First-principles data

| compound | case | theory | remark | result |
|---|---|---|---|---|
| InP (F-43m) with Y on 1.56% of the In sites (3.1×10²⁰ cm⁻³) | periodic array of neutral dopants, at the undoped r2SCAN+rVV10 lattice, no spin-orbit coupling | DFT-r2SCAN | not checked against measurements | M_rms·V_cell for dopant scattering of electrons (q = 0.93 Å⁻¹, states 0.88 eV from E_c) 82 eV Å³ |
| anatase TiO2 (I41/amd) with Hf on 3.12% of the Ti sites (9.1×10²⁰ cm⁻³) | periodic array of neutral dopants, at the undoped r2SCAN lattice, no spin-orbit coupling | DFT-r2SCAN | not checked against measurements | M_rms·V_cell for dopant scattering of electrons (q = 0.66 Å⁻¹, states 0.12 eV from E_c) 39 eV Å³ |
| rhombohedral (R3m) InGaZnO4 in which 6.25% of the In is replaced by La ([La] = 7.7×10²⁰ cm⁻³) | gallium and zinc occupying different crystal layers, neutral dopant superlattice, r2SCAN cell parameters of the undoped host, SOC excluded | TASK on r²SCAN geometries | not checked against measurements | M_rms·V_cell for dopant scattering of electrons (q = 0.60 Å⁻¹, states 1.09 eV from E_c) 36 eV Å³ |
| rutile GeO2 (P42/mnm) with Sb/(Sb+Ge) = 4.17% (1.5×10²¹ cm⁻³) | regularly spaced neutral dopants, constrained to the pristine r2SCAN cell, no SO coupling | HSE06 on r²SCAN geometries | not checked against measurements | M_rms·V_cell for dopant scattering of electrons (q = 0.73 Å⁻¹, states 1.54 eV from E_c) 110 eV Å³ |
| carbon-doped P6₃mc InN with 2.78% substitution on the indium sublattice (8.9×10²⁰ dopant atoms/cm³) | dopants neutral and periodically arranged, cell fixed at undoped r2SCAN, Wyckoff site symmetry m, no SOC | HSE06 on r²SCAN geometries | not checked against measurements | M_rms·V_cell for dopant scattering of electrons (q = 0.55 Å⁻¹, states 1.44 eV from E_c) 52 eV Å³ |
| S-doped InSb (F-43m, 9.0×10²⁰ cm⁻³, 6.25% of Sb sites substituted) | non-SOC calculation, ordered array of charge-neutral dopants, undoped r2SCAN+rVV10 cell parameters | DFT-r2SCAN | not checked against measurements; the doped cell's gap is inverted | M_rms·V_cell for dopant scattering of electrons (q = 0.96 Å⁻¹, states 0.72 eV from E_c) 100 eV Å³ |
| bulk GaN (P63mc) in which arsenic occupies 2.78% of the nitrogen positions (impurity density 1.2×10²¹ cm⁻³) | regularly spaced neutral dopants, constrained to the pristine r2SCAN cell, no SO coupling | HSE06 on r²SCAN geometries | not checked against measurements | M_rms·V_cell for dopant scattering of electrons (q = 0.61 Å⁻¹, states 1.21 eV from E_c) 35 eV Å³ |
| Zr_Zn-doped Zn2SnO4 (P4122) at 6.25% site fraction, 1.5×10²¹ Zr/cm³ | periodically repeated neutral dopants, site with 6 O neighbors and point symmetry 2, r2SCAN lattice constants of the pristine host, no SOC | TASK on r²SCAN geometries | not checked against measurements; another form is close in energy, and other methods may prefer it | M_rms·V_cell for dopant scattering of electrons (q = 0.81 Å⁻¹, states 1.69 eV from E_c) 33 eV Å³ |
| sulfur-doped P6₃mc InN with 2.78% substitution on the nitrogen sublattice (8.9×10²⁰ dopant atoms/cm³) | regularly spaced neutral dopants, constrained to the pristine r2SCAN cell, no SO coupling | LAK on r²SCAN geometries | not checked against measurements | M_rms·V_cell for dopant scattering of electrons (q = 0.55 Å⁻¹, states 1.44 eV from E_c) 33 eV Å³ |
| Sb_Ti-doped TiO2 anatase (I41/amd) at 6.25% Ti-site occupancy (1.8×10^21 cm^-3) | regularly spaced neutral dopants, constrained to the pristine r2SCAN cell, no SO coupling | HSE06 on r²SCAN geometries | not checked against measurements | M_rms·V_cell for dopant scattering of electrons (q = 0.66 Å⁻¹, states 0.12 eV from E_c) 52 eV Å³ |
| rutile GeO2 (P42/mnm) with Ta/(Ta+Ge) = 4.17% (1.5×10²¹ cm⁻³) | regularly spaced neutral dopants, constrained to the pristine r2SCAN cell, no SO coupling | HSE06 on r²SCAN geometries | not checked against measurements | M_rms·V_cell for dopant scattering of electrons (q = 0.73 Å⁻¹, states 1.54 eV from E_c) 30 eV Å³ |
| Si3Ge (space group P-4m2) in which As replaces 1.04% of the Si atoms (3.8×10²⁰ cm⁻³) | chemically ordered alloy, neutral supercell dopants, site coordinated by 2 Si + 2 Ge, host r2SCAN lattice constants, mm2 site symmetry, SOC neglected | LAK on r²SCAN geometries | not checked against measurements; another form is close in energy, and other methods may prefer it | M_rms·V_cell for dopant scattering of electrons (q = 0.57 Å⁻¹, states 0.21 eV from E_c) 19 eV Å³ |
| rhombohedral (R3m) InGaZnO4 in which 4% of the Zn is replaced by Ge ([Ge] = 4.9×10²⁰ cm⁻³) | gallium and zinc occupying different crystal layers, neutral dopant superlattice, r2SCAN cell parameters of the undoped host, SOC excluded | TASK on r²SCAN geometries | not checked against measurements | M_rms·V_cell for dopant scattering of electrons (q = 0.50 Å⁻¹, states 0.80 eV from E_c) 130 eV Å³ |
| GaSb (F-43m) with Ge on 3.12% of the Ga sites (5.5×10²⁰ cm⁻³) | periodic array of neutral dopants, at the undoped r2SCAN+rVV10 lattice, no spin-orbit coupling | TASK on r²SCAN geometries | not checked against measurements | M_rms·V_cell for dopant scattering of electrons (q = 0.89 Å⁻¹, states 0.14 eV from E_c) 160 eV Å³ |
| MgZnO2 (Pmc21) with Si on 6.25% of the Zn sites (1.3×10²¹ cm⁻³) | ordered alloy, periodic array of neutral dopants, at the undoped r2SCAN lattice, no spin-orbit coupling | LAK on r²SCAN geometries | not checked against measurements | M_rms·V_cell for dopant scattering of electrons (q = 0.74 Å⁻¹, states 1.26 eV from E_c) 35 eV Å³ |
| fluorine-doped cubic-phase SrTiO3 (Pm-3m) (F on 1.23% of O sites, 6.2×10²⁰ F atoms per cm³) | regularly spaced neutral dopants, constrained to the pristine r2SCAN cell, no SO coupling | DFT-r2SCAN | not checked against measurements; forms that distort the whole host were lower | M_rms·V_cell for dopant scattering of electrons (q = 0.54 Å⁻¹, states 0.04 eV from E_c) 3 eV Å³ |